Computed values

## NbGaGe (Cmcm)
r2SCAN results
volume per atom: 16.3 Å^3/atom

## Cd6Se5Br2 (I-4m2)
r2SCAN+D4 results
volume per atom: 29.7 Å^3/atom